Computed values

clean TiN(100), reaction Si2Cl6 → Si(SiCl3)Cl2* + Cl* at a full inhibitor layer of aniline (bound by aniline → C6H6N* + ½ H2; 4.5 per nm²), 1.78 nm² cell by r2SCAN+rVV10 => Bader charge on the reacting Ti atom in the transition state 1.89 e, Bader charge on the reacting Si atom in the transition state 2.39 e, Bader charge on the reacting Cl atom in the transition state -0.73 e